Computed values

SrRaSTe [R3m] by r2SCAN -> mean electron effective mass 0.42 m_e
CsRbK2Sr4Bi4 [I4mm], +1.6% biaxial strain in the (001) plane by PBEsol -> onset of strong absorption (10 per μm) 1.660 eV, reflectance at 589 nm 36.74 %, refractive index at 589 nm 3.720, extinction coefficient at 589 nm 1.115, refractive index at 193 nm 0.766, extinction coefficient at 193 nm 0.912
Ru₅MoTaW [Cm] by LDA -> density of states within about 0.2 eV of the Fermi level 0.895 states/eV per atom
Co7Ni2Cu [P3m1] by SevenNet-l3i5 (machine-learned potential) -> formation energy -0.01 eV/atom
Ge₃SeTe₂ [Immm] by r2SCAN0 -> volume 24.8 Å³/atom
Ti₂LaBaN₅ [P4/mmm], +1.5% axial strain in the [001] direction by r2SCAN -> mean transverse strain -0.342 %
ordered Al₀.₆₂₅Ga₀.₃₇₅P₀.₇₅Sb₀.₂₅ [Cm] by PET-OMAD-S (machine-learned potential) -> volume 22.2 Å³/atom
ZnCuAgGeTe₄ [I4̄], (001)-plane biaxial strain: +2% by SOGGA -> volume 28.1 Å³/atom
Cu₂Ni₂NbTi [P3̄m1] by r2SCAN -> calculated band gap 0.00 eV
Sn₂Ge₅S₇ [R3̄m] by PBEsol -> formation energy -0.32 eV/atom
BiOsCa₂O₆ [R3̄], -3% biaxial strain parallel to (0001), zero out-of-plane strain by HSE06 -> net magnetic moment 0.30 μB/atom
LiCdI3 [C2/m], -0.8% uniaxial strain along [100] by r2SCAN+D3(BJ) -> volume 36.6 Å³/atom
Y₆AsBi₃Sb₂ [C2], +3% axial strain in the [100] direction by vdW-DF-C09 -> calculated band gap 0.00 eV
ordered AlP₀.₅Sb₀.₅ [Fdd2], ordered, space group I4̄ by r2SCAN -> volume 24.6 Å³/atom
HgPb₂STeSe [Cm] by r2SCANh -> calculated smallest direct gap 1.363 eV
InPd₆V [P4/mmm] by HSE06 (remark: doubtful) -> formation energy -0.57 eV/atom